First-principles data

formula	symmetry	system	theory	remark	core-level Ca 2p binding-energy shift (relative to Ca on Al's site at charge -1) [eV]	initial-state part of the Ca 2p shift (relative to Ca on Al's site at charge -1) [eV]	final-state (screening) part of the Ca 2p shift (relative to Ca on Al's site at charge -1) [eV]
wurtzite AlN	P63mc	complex formed by substitutional calcium on the aluminum site and a nitrogen vacancy defect, charge -2, atom: Ca with 4 N at 2.22 to 2.96 Å and 1 Al at 2.82 Å, part of the defect	r²SCAN ΔSCF	such values missed their lab check, which had only other elements	-1.18	-0.38	-0.80